DFT results

1. Ag2AuSn (P3m1): PBE calculated band gap 0.00 eV
2. AlB₇Sb₈ (Pmm2, #25): r2SCAN+D4 (remark: doubtful: it includes the strain energy of another functional's geometry) energy of formation 0.87 eV/atom